| formula | space group | case | method | remark | result |
|---|---|---|---|---|---|
| amorphous InGaZnO_x (In/Ga/Zn molar ratio 10/1/1) | - | O atom (neighbours Zn at 1.98 Å (which has 4 O), In at 2.17 Å (5 O), In at 2.19 Å (5 O), In at 2.47 Å (6 O); 2.48 Å from the defect) at interstitial H (charge 0; as H on metal; nearest metals Zn at 1.7 Å, In at 2.2 Å, In at 2.8 Å, In at 3.0 Å and Ga at 3.2 Å) | HSE06 on r2SCAN geometries | a learned potential made the glass; the structure isn't a minimum in HSE06; this form is never the stable one in HSE06 | net s spin on the atom (in its PAW sphere) 0.004 electrons; net p spin on the atom (in its PAW sphere) 0.104 electrons |
| isolated neutral H–S atom pair | - | lowest electronic state found, spin-unrestricted | scalar-relativistic r2SCAN | - | expectation value of S² (0.6 Å apart) 0.76; expectation value of S² (0.7 Å apart) 0.76; expectation value of S² (0.8 Å apart) 0.76; expectation value of S² (0.9 Å apart) 0.76; expectation value of S² (1 Å apart) 0.76; expectation value of S² (1.1 Å apart) 0.76 |
| a-SiCN:H (39 at.% H, Si36N22C28H54) | - | one NH3 molecule | rev-vdW-DF2 on r2SCAN+rVV10 geometries | not checked against measurements; the glass is a bond-switching model; in some cells a lower path may be missing | barrier to permeation (highest point of the easiest path through the glass, relative to the free gas, median over 5 cells) 0.30 eV; barrier to diffusion (highest point of the easiest path through the glass, relative to the lowest site, median over 5 cells) 0.98 eV |
| the reaction MoF5* + B* → MoF4* + BF* on Mo(110) precovered with 23.2 B per nm² | - | 1.12 nm² cell | harmonic transition-state theory on r2SCAN+rVV10//rev-vdW-DF2 | the same calculation in rev-vdW-DF2 missed its lab check on clean surfaces' barriers; a ligand has nearly left the adsorbed molecule; the barrier may be too high, as the path starts above the reactants' lowest state; only an estimate, as no saddle converged | log10 of the forward rate constant in s⁻¹ (200 °C, per site at unit coverages) -5.0; log10 of the forward rate constant in s⁻¹ (300 °C, per site at unit coverages) -1.8; log10 of the forward rate constant in s⁻¹ (400 °C, per site at unit coverages) 0.4 |
| gas-phase ion-pair formation e⁻ + In(O)Me → InO⁻ + CH3⁺ + e⁻ | - | - | CCSD(T)//ωB97X-D3(BJ) | not checked against measurements | thermochemical threshold energy at 0 K 9.75 eV |
| Al3N4Y | Cm | substitutional Ta impurity at the Y site, an ordered alloy | DFT (r2SCAN) | the spin is unsure | unpaired electrons (charge +2) 0.0; unpaired electrons (charge +1) 1; unpaired electrons (charge 0) 0.0 |
| the gas-phase dissociative ionization e⁻ + SiI → Si + I⁺ + 2 e⁻ | - | - | PBE0-D3(BJ)//ωB97X-D3(BJ) | not checked against measurements | thermochemical threshold energy at 0 K 13.50 eV |
| amorphous In-Ga-Zn oxide (In:Ga:Zn = 2:1:1) | - | O atom (bonded to 1 In and 2 Ga; 3.76 Å from the defect) at an O vacancy holding two H (charge +2; as one H on metal and a hydroxyl; the missing O was bonded to 4 In; nearest metals In at 2.0 Å, In at 2.3 Å, In at 2.4 Å, In at 2.7 Å and In at 3.6 Å) | DFT (r2SCAN) | such values missed their lab check; a learned potential made the glass | quadrupole coupling C_Q of ¹⁷O 3.94 MHz; field-gradient asymmetry η 0.23 |
| substitutional Cl on the O site in amorphous Ga-Zn-O (Ga:Zn = 1:2) | - | at an O site originally bonded to Ga at 1.92 Å, Zn at 1.96 Å, Zn at 1.99 Å, Zn at 2.09 Å, Fermi level at the conduction band minimum, against ½Cl2 and ½O2 | HSE06 (relaxed in HSE06) | a learned potential made the glass; not checked against measurements; one site in one model; includes a lasting rearrangement of the glass | formation energy (charge +1) 1.46 eV; formation energy (charge -1) 2.47 eV |
| aqueous Si-O bond rupture in the Si(NH2)3-OSiH3 cluster model of Si oxynitride with F⁻ as the etching species | - | 3 further explicit waters, etchant at 1 mol/L, associative path | ωB97M-V/C-PCM//B3LYP-D4 | this method missed its lab check | Gibbs energy of the reactant complex relative to the separated reactants (25 °C) 43.7 kJ/mol; Gibbs energy of the first transition state relative to the separated reactants (Si-F forms, 25 °C) 56.0 kJ/mol; Gibbs energy of the intermediate relative to the separated reactants (adduct, 25 °C) 33.6 kJ/mol; Gibbs energy of the second transition state relative to the separated reactants (Si-O breaks, 25 °C) 71.4 kJ/mol; Gibbs energy of the product complex relative to the separated reactants (25 °C) 12.5 kJ/mol |
| amorphous gallium zinc oxide with an atomic Ga:Zn ratio of 1:5 | - | O atom (bonded to 1 Ga and 3 Zn; 3.29 Å from the defect) at interstitial H (charge -1; as a hydroxyl; nearest metals Zn at 2.4 Å, Zn at 2.4 Å, Zn at 2.4 Å, Ga at 2.9 Å and Zn at 2.9 Å) | LAK on r2SCAN geometries | such values missed their lab check; a learned potential made the glass; metals trap two of the electrons, and in HSE06 such forms are almost never as stable as charge +1 | quadrupole coupling C_Q of ¹⁷O -1.88 MHz |
| β-Ga2O3 | C2/m | Zr on Ga's site, octahedral Ga site, charge +1, no free-carrier scattering, averaged over directions | HSE06 (partly with r2SCAN force constants) + T-matrix and Boltzmann transport | the same calculation in r2SCAN missed its lab check on dopants that give free carriers; the defect's scattering is probably a little low | threshold defect concentration (lowering the lattice thermal conductivity at 300 K by 10%) 9.4e+19 cm⁻³ |
| NTi2 | P42/mnm | F_{i} diffusion, in the fastest direction, along [001], under 1 bar of F2, as if the solution stayed dilute and no compound formed | PBEsol + harmonic transition-state theory on rescaled r2SCAN geometries and vibrations | not checked against measurements; beyond the dilute limit, so only a formal value | log10 of the permeability in atoms/(m s) (100 °C) 49.1; log10 of the permeability in atoms/(m s) (400 °C) 35.0; log10 of the permeability in atoms/(m s) (800 °C) 28.6 |
| bare m-HfO2(-111) surface | - | surface Hf atom (bonded to 6 O, and to Cl of the adsorbate; 1.2 Å below the adsorbate-free surface's top heavy atom; one of 2 alike) beside the adsorbed product of the step HfCl3* → HfCl2* + Cl* (earlier: HfCl4 dissociates at its bond to Cl), coverage 0.76 per nm² | r2SCAN ΔSCF on r2SCAN+rVV10 geometries | its lab check passed, but had no case like this; the product may have lower forms; less sure for a transition metal in a compound | core-level Hf 4f7/2 binding-energy shift (relative to the substrate's own line) 0.17 eV; initial-state part of the Hf 4f7/2 shift (relative to the substrate's own line) 0.14 eV; final-state (screening) part of the Hf 4f7/2 shift (relative to the substrate's own line) 0.03 eV |
| InP (F-43m) with C on 1.56% of the P sites (3.1×10²⁰ cm⁻³) | - | periodic array of neutral dopants, at the undoped r2SCAN+rVV10 lattice, no spin-orbit coupling | LAK on r2SCAN geometries | not checked against measurements | Fermi level below the valence band edge (undoped host with as many holes in jellium) 0.105 eV |
| wurtzite GaN | - | F–O complex (F_{i}–O_{N}), charge +1, spin 1/2, about C1 symmetry, nucleus: Ga with 4 N at 1.95 to 1.96 Å, 2.7 Å from the atom with the most spin | hybrid DFT (HSE06) | this charge is never the stable one; the sign means little, as η is near 1 | quadrupole coupling eQVzz/h of ⁶⁹Ga 2.80 MHz; field-gradient asymmetry η 0.95 |
| electron-impact cracking of AsOI gas to AsO⁺ + I + 2e⁻ | - | - | B2GP-PLYP-D3(BJ)//ωB97X-D3(BJ) | not checked against measurements | thermochemical threshold energy at 0 K 10.43 eV |
| otherwise uncovered silicon (001) surface with 2×1 periodicity | - | reaction CH3* → CH2* + H* (decomposition of an adsorbed fragment; the group's H moves to a surface Si atom that is two bonds from its site, and its C atom bonds to a surface Si atom that is bonded to its site) at the two atoms of one dimer (Si-CH3 and Si-H), 2.36 nm² cell | r2SCAN+rVV10 | a bare dimer is flat rather than buckled in some state; a state with two lone dangling bonds may have a lower, spin-polarized form | zero-point correction to the reaction energy -0.07 eV |
| tetragonal P42/nmc ZrO2 with Er substituting 6.25% of the cation sites and charge-compensating vacancies on 1.56% of the O sites | - | clamped to the polar phase's (111) plane at -2% biaxial strain, in its own lowest orientation, one quasi-random Zr30Er2O63 cell | DFT (r2SCAN) | not checked against measurements; the tetragonal cell is distorted, and is tetragonal only on average | shortest edge of the pseudocubic cell 5.094 Å; middle edge of the pseudocubic cell 5.104 Å; longest edge of the pseudocubic cell 5.227 Å |
| CH2CHCCH2 on the (10-15) surface of ruthenium | - | - | RPBE//rev-vdW-DF2 | the same calculation in rev-vdW-DF2 missed its lab check | formation energy (against CH4(g) and H2(g)) 4.11 eV |
| amorphous InGaZnO_x (In/Ga/Zn molar ratio 1/2/1) | - | Ga atom (bonded to 4 O at 1.79 to 1.89 Å), defect-free, quenched sample 3 | r2SCAN with semicore states | such values missed their lab check; a learned potential made the glass | quadrupole coupling C_Q of ⁷¹Ga 20.7 MHz |
| gaseous HfCl3(OCH2CF3) | - | name: trichloro(2,2,2-trifluoroethoxo)hafnium | ωB97M-V without VV10//ωB97X-D3(BJ) | - | dipole moment 2.50 D |
| amorphous indium zinc oxide with an atomic In:Zn ratio of 1:5 | - | O atom (bonded to 3 Zn; to 4 Zn without the defect; 2.82 Å from the defect) at an O vacancy holding one H (charge +1; as H on metal; the missing O was bonded to 4 Zn; nearest metals Zn at 1.8 Å, Zn at 1.8 Å, Zn at 2.4 Å, Zn at 2.9 Å and Zn at 3.1 Å) | LAK on r2SCAN geometries | such values missed their lab check; a learned potential made the glass | quadrupole coupling C_Q of ¹⁷O -2.46 MHz |
| Ir_6 on clean Ti-terminated TiN(111) | - | lowest form found, unreacted with the surface | RPBE | the same calculation in r2SCAN+rVV10 missed its lab check; a larger cell may hold a lower, longer shape; the slab's magnetism may be an artefact | binding energy per atom against isolated adatoms (positive if bound) -0.09 eV; energy to detach one atom as an isolated adatom -0.62 eV; energy per atom relative to the bulk metal -0.61 eV; binding energy per atom against free atoms (positive if bound) 7.14 eV; energy to split into adsorbed clusters of 4 and 2 atoms -0.46 eV; energy to split into adsorbed clusters of 3 and 3 atoms -0.49 eV |